Within rVV10, CASN (space group No. 9) is found to have a formation energy per atom of -1.4 eV atom⁻¹.
Within optB86b-vdW, InBr (space group Cmcm) is found to have a formation energy per atom of -0.7 eV atom⁻¹. When it is measured, the formation enthalpy is -175.3 kJ/mol (298.15 K).